Formula & Symmetry & Functional & B0 [GPa] \\
\hline
PbBi6O12 & P-1 & DFT (r2SCAN) & 73 \\